{"formula": "S6 Ti1 Zr2", "case": "neutral S vacancy (next to 2 Ti and 1 Zr) in a sheet, 27-atom cell, from the pure elements", "xc": "SevenNet-l3i5 (machine-learned potential)", "formation enthalpy [eV]": 1.36}
{"formula": "triclinic Mg1 Sb1 Sn1", "sg": "No. 1", "case": "neutral antisite Mg on the Sn sublattice (site 2 of 2), 24-atom cell, from the pure elements", "xc": "DFT-LDA", "remark": "doubtful: it includes the strain energy of another functional's geometry", "formation enthalpy [eV]": 0.31}
{"formula": "Ta8Nb", "sg": "I4/mmm", "case": "neutral O interstitial, 27-atom cell, Nb-rich", "xc": "mBEEF", "remark": "doubtful: it includes the strain energy of another functional's geometry", "formation enthalpy [eV]": -3.91}
{"formula": "hexagonal B1 Sn3 Zr5", "sg": "No. 193", "case": "neutral Zr vacancy (17-fold site), 36-atom cell, from the pure elements", "xc": "HSE06 hybrid DFT", "remark": "doubtful: it includes the strain energy of another functional's geometry", "formation enthalpy [eV]": 4.86}